## random fcc Cu₀.₇₅Au₀.₂₅ solid solution
r2SCAN meta-GGA results
mean Bader charge of Au: -0.42 e
mean Bader charge of Cu: 0.14 e